formula; functional; d_min(adatom–Ta) at the saddle point of the lowest-energy hopping path [angstrom]; hTS of the easiest hop (zero at the clean surface's outermost atom) [angstrom]; Bader charge at the saddle point for the most favorable hop [e]; unsigned Hirshfeld spin moment of the adatom in the transition state for the easiest hop [Bohr magnetons]
Cl_1 on Ta(100); r2SCAN+rVV10; 2.36; 2.45; -0.70; 0.00